DFT results

a-HfO₂ with a surface OH coverage of 6.7 per nm², full inhibitor layer of dichlorodimethylsilane (bound by SiMe2Cl2 + H* → SiC2H6Cl* + HCl), 1.19 nm² cell, 3.3 molecules per nm² by optB88-vdW//r²SCAN+rVV10 (remark: r2SCAN+rVV10 missed its lab check on layers' densities and losses; one patch of a glass that a learned potential made) → mean reaction energy per molecule -0.45 eV